Computed values

Task: estimate the r2SCAN meta-GGA result for BaGe<sub>2</sub>NiRu [I-4m2].
Answer: density of states within about 0.4 eV of the Fermi level 0.349 states/eV per atom

Q: What does rVV10 give for SiTe [P-3m1] (remark: doubtful)?
A: The density of states within about 0.4 eV of the Fermi level is 0.183 states/eV per atom.

Task: estimate the DFT (PBEsol) result for Bi at the Sb position in AsHgSb [P3m1] (1 in 9) (remark: doubtful).
Answer: density of states within about 0.4 eV of the Fermi level 0.315 states/eV per atom

Q: What does mBEEF give for Ru at the Ta position (6-fold site) in AlC<sub>3</sub>Ta<sub>4</sub> [P6<sub>3</sub>/mmc] (12.5% Ru)?
A: The density of states within about 0.4 eV of the Fermi level is 0.337 states/eV per atom.

Task: estimate the DFT (PBEsol) result for Co at the Ni position (site 4 of 4) in Ni<sub>12</sub>Pt<sub>2</sub>Si<sub>7</sub> [P-6] (8.33% Co).
Answer: density of states within about 0.4 eV of the Fermi level 0.507 states/eV per atom, spin polarisation near the Fermi level -2.13 %, net spin moment of the cell 0.332 μB and largest spin moment on one atom 0.406 μB

Q: What does optB88-vdW give for neutral N at an interstitial site in C15 LuRh<sub>2</sub> (24-atom cell)?
A: The density of states within about 0.4 eV of the Fermi level is 0.731 states/eV per atom.

Q: What does DFT (PBEsol) give for Br at the Se position (4-fold site) in Se<sub>4</sub>Ti<sub>3</sub> [P6<sub>3</sub>/m] (1 in 16)?
A: The density of states within about 0.4 eV of the Fermi level is 0.584 states/eV per atom.

Q: What does r²SCAN+D3(BJ) give for AuAg5Zn6 [Cmmm]?
A: The density of states within about 0.4 eV of the Fermi level is 0.232 states/eV per atom.